1. Cd1 Ge1 Mg2 O4 (space group P4mm, tetragonal): r2SCAN theoretical direct gap Eg,dir 1.461 eV